Tb2FeHg8 intermetallic in P4/mmm was studied in DFT-PBE, where its cell volume per atom equals 23.9 Å3/atom. the ruthenium iron carbide RuFe3C4 in R3 (+2.25% [11-20]/[1-100] shear strain) was studied in DFT-r2SCAN, where its computed band-gap energy equals 0.29 eV. Within DFT-r2SCAN, the yttrium scandium nitride YSc2N3 in P2/m (remark: doubtful) is found to have a m_e* of 0.23 mₑ. Within DFT (LDA), WTaSe2Te2 in P-6m2 is found to have a DOS within ~0.2 eV of E_F of 0.547 states/eV per atom. Within LDA (VWN), LiAg3 in P63/mmc (+1% biaxial strain in the (0001) plane) (remark: doubtful: it includes the strain energy of another functional's geometry) is found to have a strain-induced change in total energy of 5.651 meV per atom. Within DFT-PBEsol, an isolated sheet of AlTaSe2Te2 (-3% uniaxial strain along the shortest lattice vector) is found to have a workfunction of 4.72 eV. Within DFT-PBE, AuGaOTe in R3m (under 2 GPa) is found to have a DOS within ~0.2 eV of E_F of 0.269 states/eV per atom. Within DFT-PBE, beta-CoGa (uniaxial strain ∥ [111]: -1.6%) is found to have a DOS within ~0.2 eV of E_F of 0.617 states/eV per atom, an average v_F of 2.541 10⁵ m/s, a strain-induced change in total energy of 2.871 meV per atom and a uniaxial stress σ (positive in tension) of -4.743 GPa. tetragonal dimanganese antimonide in P4/nmm (+3% strain along [001], no Poisson relaxation) was studied in DFT-PBE, where its computed band-gap energy equals 0.00 eV. Within DFT-PBEsol, the barium titanium zirconium oxide Ba2TiZrO6 in P4/mmm (under 6 GPa) is found to have a volumetric strain of -3.245 %. Within AM05, W4CS in I-4m2 is found to have a formation energy per atom of 0.45 eV/atom. fluoroperovskite cesium calcium fluoride was studied in PET-MAD-S 1.6 (machine-learned potential), where its cell volume per atom equals 18.4 Å3/atom.